amorphous InGaZnO$_{4}$ cooled from the melt at 3 K/ps, In atom (bonded to 5 O; 3.21 Å from the defect) at interstitial H (charge -1; as a hydroxyl; nearest metals Ga at 2.4 Å, Ga at 2.4 Å, Zn at 2.5 Å, In at 3.1 Å and In at 3.2 Å); DFT (r2SCAN) (remark: not checked against measurements; a learned potential made the glass; metals trap two of the electrons, and in HSE06 such forms are almost never as stable as charge +1; includes a lasting rearrangement of the glass; without the cell's charged background, about 0.2 eV higher per unit of positive charge; with the core hole its sign may differ); In 1s XPS binding energy shift (initial-state approximation) referenced to the mean of all In sites in the defect-free film -0.29 eV; ΔE$_{B}$(In 1s, initial state) with respect to the same site in the defect-free cell -0.23 eV